First-principles data

When the (11-20) face of trigonal CsFeGaF6 in P312, #149 (10.8 Å film) is calculated with HISS (remark: doubtful: it includes the strain energy of another functional's geometry), the surface energy per unit area is 0.34 J/m^2.
We ran PET-MAD-S 1.6 (machine-learned potential) on the (001) face of monoclinic CaZnAs in C2/m, #12 (12.7 Å film) and found that its surface energy per unit area is 0.50 J/m^2.
We ran GGA-PBEsol on the (100) face of orthorhombic BeZn2SSe2 in Imm2, #44 (7.6 Å film) and found that its surface energy per unit area is 0.42 J/m^2.
When the (110) face of orthorhombic Mn5Fe2Ni3 in Cmmm, #65 (4.6 Å film) is calculated with GGA-PBEsol (remark: doubtful), the surface energy per unit area is 2.47 J/m^2.
When the (010) face of monoclinic ordered AlAs0.4Sb0.6 in Cm, #8 (4.2 Å film) is calculated with r²SCAN, the surface energy per unit area is 0.56 J/m^2.
When the (010) face of orthorhombic Ta5W in Cmmm, #65 (20.8 Å film) is calculated with r²SCAN+SOC, the surface energy per unit area is 2.64 J/m^2.
When the (100) face of tetragonal TiNbSb in P4/nmm, #129 (8.8 Å film) is calculated with r²SCAN, the surface energy per unit area is 1.80 J/m^2.
We ran GGA-PBEsol on the (010) surface of HgZn3STe3 in Amm2 (21.2 Å film) and found that its surface energy per unit area is 0.35 J/m^2.
We ran HSE on the (111) surface of NbRh3 in Pm-3m (6.7 Å film) (remark: doubtful: it includes the strain energy of another functional's geometry) and found that its surface energy per unit area is 2.69 J/m^2.
We ran SG4 on the (10-11) face of rhombohedral Cu2Sb3 in R-3c, #167 (14.0 Å film) (remark: doubtful: it includes the strain energy of another functional's geometry) and found that its surface energy per unit area is 0.70 J/m^2.
We ran MACE-MPA-0 (machine-learned potential) on the (001) face of monoclinic KNaRu2O6 in C2/c, #15 (3.4 Å film) (remark: not the ground state) and found that its surface energy per unit area is 0.35 J/m^2.
When the (100) face of orthorhombic Ag2GeTe3 in Imm2, #44 (8.9 Å film) is calculated with LDA (remark: doubtful: it includes the strain energy of another functional's geometry), the surface energy per unit area is 0.36 J/m^2.
We ran HISS on the (100) face of tetragonal Ir4Co5 in I4/mmm, #139 (7.7 Å film) (remark: doubtful: it includes the strain energy of another functional's geometry) and found that its surface energy per unit area is 2.25 J/m^2.
When the (100) face of tetragonal YSc2Sb3 in I4/mmm, #139 (4.2 Å film) is calculated with HSE (remark: doubtful: it includes the strain energy of another functional's geometry), the surface energy per unit area is 0.89 J/m^2.
We ran GGA-PBEsol on the (010) face of monoclinic Tl2Cu2HfSe4 in C2/m, #12 (5.8 Å film) and found that its surface energy per unit area is 0.48 J/m^2.
We ran r²SCAN+rVV10 on the (10-10) face of hexagonal YNi2In in P63/mmc, #194 (3.8 Å film) and found that its surface energy per unit area is 1.87 J/m^2.
We ran EAM (force field) on the (100) face of tetragonal CoPtNi2 in I-4m2, #119 (9.0 Å film) and found that its surface energy per unit area is 2.34 J/m^2.
We ran AM05 on the (100) surface of Sr2Ag2Ga in C2/c (20.0 Å film) (remark: doubtful: it includes the strain energy of another functional's geometry) and found that its surface energy per unit area is 0.73 J/m^2.
When the (010) surface of YTaN2O in Pmc21 (18.4 Å film) is calculated with GGA-PBEsol, the surface energy per unit area is 0.90 J/m^2.
When the (110) face of tetragonal Ti4Nb3 in I4/mmm, #139 (11.5 Å film) is calculated with GGA-PBEsol, the surface energy per unit area is 2.08 J/m^2.
We ran BEEF-vdW on the (010) face of monoclinic La3Au2Si4 in C2/m, #12 (6.4 Å film) (remark: doubtful: it includes the strain energy of another functional's geometry) and found that its surface energy per unit area is 1.14 J/m^2.
We ran GGA-PBEsol on the (11-20) face of hexagonal PtAu3 in P-6m2, #187 (7.0 Å film) and found that its surface energy per unit area is 1.45 J/m^2.
We ran GGA-PBEsol on the (100) surface of SrScPt2Zn in I-4m2 (4.2 Å film) and found that its surface energy per unit area is 1.15 J/m^2.
When the (010) face of monoclinic CuAl2Se3I in Cm, #8 (5.8 Å film) is calculated with r²SCAN, the surface energy per unit area is 0.54 J/m^2.
We ran GGA-PBEsol on the (110) face of orthorhombic SrCd2 in Imma, #74 (6.4 Å film) and found that its surface energy per unit area is 0.78 J/m^2.
When the (100) face of orthorhombic ordered CdS0.5Te0.5 in Pmn21, #31 (13.1 Å film) is calculated with HSE, the surface energy per unit area is 0.26 J/m^2.
We ran GGA-PBEsol on the (110) face of orthorhombic YPtGa4 in Cmcm, #63 (8.1 Å film) and found that its surface energy per unit area is 1.31 J/m^2.
When the (110) face of tetragonal La2AuGe in P4/mmm, #123 (10.3 Å film) is calculated with HSE (remark: doubtful: it includes the strain energy of another functional's geometry), the surface energy per unit area is 0.71 J/m^2.
We ran optB88-vdW on the (010) face of monoclinic Al2B2N3As in Cm, #8 (6.6 Å film) (remark: doubtful: it includes the strain energy of another functional's geometry) and found that its surface energy per unit area is 1.08 J/m^2.
We ran GGA-PBEsol on the (001) face of orthorhombic TlCdBr3 in Pnma, #62 (22.8 Å film) and found that its surface energy per unit area is 0.10 J/m^2.
When the (101) surface of Co2Pt2Ni3 in I4/mmm (7.8 Å film) is calculated with PET-OMat-S (machine-learned potential), the surface energy per unit area is 2.20 J/m^2.
We ran GGA-PBEsol on the (010) face of orthorhombic BaAu2GeTe4 in I222, #23 (11.9 Å film) and found that its surface energy per unit area is 0.21 J/m^2.